Computed values

According to PET-MAD-S 1.6 (machine-learned potential), the (010) In4AlAs3Sb2 surface (Cm) (8.7 Å film) has a surface energy per unit area of 0.52 J m-2.